PBEsol gives ordered Y₃Sc₀.₅Ga₀.₅N₄ (#12) (+1.5% uniaxial strain along [010]) a longest N–X distance (X = first-shell neighbor) of 2.427 Å and a mean lateral strain ε_lat of -0.402 %. r2SCAN gives ordered Ta₀.₂Nb₀.₈N (#38) (+1.6% biaxial strain in the (001) plane) a longest N–X distance (X = first-shell neighbor) of 2.265 Å and a perpendicular strain ε⊥ along the (001) normal of -0.885 %. r2SCAN predicts that HfNTi (#65) (-1% uniaxial strain along [100]) has a longest N–X distance (X = first-shell neighbor) of 2.222 Å and a mean lateral strain ε_lat of 0.188 %. PBE gives ordered Ga₀.₇₅Al₀.₂₅N (#26) (-3% uniaxial strain along [100]) a longest N–X distance (X = first-shell neighbor) of 1.985 Å and a mean lateral strain ε_lat of 0.682 %.